First-principles data

r2SCAN+rVV10 run on Si(100)-(2×1), with one H on each dimer atom, loss peak (mostly the Si-H stretch of SiH bonded to three Si) in the infrared difference spectrum (after less before, reacting groups only, field normal to the surface, 20 cm-1 line width) of the step Si-H* + Si(nPr)Cl3 → Si-Si(nPr)Cl2* + HCl, 1.2 nm² cell (remark: the product may have lower forms) finished: harmonic wavenumber = 2158 cm-1
DFT (PBEsol) run on a-SiO2 (4.1 OH/nm²), band of the rock of CH3 bonded to N (the 2nd highest in wavenumber of 4 such; 2 modes per cell) at the reacting site before the step O-H* + O-SiMe2(NMe2)* → (O)2SiMe2* + HNMe2 (earlier: SiMe2(NMe2)2 binds at O-H and loses NMe2 as HNMe2), simulation cell of 1.5 nm² (remark: such values missed their lab check in r2SCAN+rVV10; one small patch, and a learned potential made the glass) finished: harmonic wavenumber (intensity-weighted mean) = 1147 cm-1